DFT results

Within PBEsol, a Na(Si) center in 4H-silicon carbide in P6_3mc (polytype 4H, cubic (k) Si lattice site, charge state q = -3) (remark: from a small supercell, whose images affect the defect strongly) is found to have an on-site force constant of Na along the softest direction of 8.8 eV/Å², a Na self-force constant in the principal direction of intermediate stiffness of 9.9 eV/Å² and an on-site force constant of Na along the stiffest direction of 9.9 eV/Å².
monoclinic (P21/c) Hf0.5Zr0.5O2 with Be on 6.25% of the cation sites and compensating vacancies on 3.12% of the O sites (stress-free, one quasi-random Hf15Zr15Be2O62 cell) was studied in LDA (remark: not checked against measurements), where its mean optical dielectric constant equals 4.94.
Within ωB97M-V//r2SCAN+rVV10, the etch step (*NH)2(*O)SiF + HF(g) + HF(g) → (*NH)(*O)SiF2···*NH2 + HF(g) (HF adding across the Si-N back bond, with a second HF as the proton's relay; NH in place of two of the site's O neighbours) on α-cristobalite SiO2(101) with 4.9 single silanols per nm² (1.63 nm² cell) (remark: r2SCAN+rVV10 missed its lab check on barriers; a higher saddle may lie on the way; the saddle covers only a later part of the step) is found to have an energy barrier from the adsorbed state of 0.39 eV and an energy of the TS referenced to the separated reactants of -0.49 eV.
an O vacancy near the interface of amorphous Al2O3 on amorphous InGaZnO4 (5.1 Å into the amorphous InGaZnO4 from interface 2, at a site bonded to 2 In + 2 Zn) was studied in HSE06 (remark: one site in one model; one charge is only metastable; the glass itself may hold the carrier; includes a wider rearrangement of the stack; not converged with the cell's size; a lower structure may be missing; this method missed its lab check; includes rebonding), where its energy of the vertical +1 → +2 charge transition level measured from the valence band edge of amorphous InGaZnO4 equals 1.22 eV, its structural relaxation energy after vertical charging, q = +1 to q = +2 equals 2.12 eV and its mass-weighted displacement ΔQ between charge states +2 and +1 equals 26.4 amu^½ Å.
Within r2SCAN+rVV10 with HSE06 band edges, a Ru(i) center in wurtzite cadmium selenide (remark: a lower state may be missing) is found to have a zero-phonon line energy E_ZPL for capture of a hole by the defect with charge 0 of 1.40 eV, a reorganization energy for hole capture by the q = 0 defect of 0.37 eV and an emission bandwidth at 300 K for hole capture by a center of charge 0 of 0.33 eV.
Within ωB97X-D3(BJ), gaseous B(O)H⁺ (doublet, cation of: hydridooxoboron) is found to have a zero-point energy of 0.355 eV.
Within r2SCAN-D4//ωB97X-D3(BJ), gas-phase ScCl3⁺ production via e⁻ + ScCl3(NH3) → ScCl3⁺ + NH3 + 2e⁻ (remark: not checked against measurements) is found to have a 0 K thermochemical threshold energy of 12.20 eV.
scission of surface-bound CHCCH into surface-bound CHC and CH on Rh(111) was studied in harmonic transition-state theory on RPBE//rev-vdW-DF2, where its log10 of the rate constant of the forward reaction in s⁻¹ at 200 °C equals -0.2, its log10 of the rate constant of the forward reaction in s⁻¹ at 300 °C equals 2.2, its log10 of the rate constant of the forward reaction in s⁻¹ at 400 °C equals 3.8 and its log10 of the reverse reaction rate per site in s⁻¹ at unit coverages and 300 °C equals 1.8.